| Crystal | Space group | System | Method | Remark | Conduction-band effective mass [m_0] |
|---|---|---|---|---|---|
| Ba3HfTi2O9 | Pmm2 | -2.4% biaxial strain in the (100) plane | GGA-PBE | - | 1.09 |
| ordered Ga0.2Al0.8Sb | Cm, monoclinic | - | GGA-PBE | doubtful | 0.06 |
| AlGaN3Sc | I4mm, tetragonal | biaxial ε_∥ = -3%, (001) plane | GGA-PBE | doubtful | 0.21 |
| Mg3NH3 | Pm-3m | - | LDA | - | 0.32 |
| ClNSnSr | R3m, rhombohedral | - | GGA-PBEsol | - | 0.31 |
| TiSi3C4 | P3m1 | -1.5% uniaxial strain along [11-20] | LDA | - | 0.44 |
| Cs2HgS2 | Pbam | +2.4% biaxial strain in the (010) plane, other dimensions held | GGA-PBEsol | - | 0.51 |
| ZrSnS2Se2 | P-3m1 | - | PBE+D3(BJ) | - | 0.46 |
| C2HfSi | R3m, rhombohedral | uniaxially strained by +1.5% along [1-100] | GGA-PBEsol | doubtful | 0.47 |
| 2H-silver aluminum oxide | - | +1.5% biaxial strain parallel to (0001), zero out-of-plane strain | GGA-PBEsol | - | 0.49 |
| ordered Sn0.25Si0.75O2 | P2/m, monoclinic | +1.6% biaxial strain parallel to (001), zero out-of-plane strain | GGA-PBEsol | - | 0.37 |
| ordered Mo0.25W0.75S1.5Se0.5 | Cm, monoclinic | uniaxially strained by -0.8% along [001] | PBE+D3(BJ) | doubtful | 0.52 |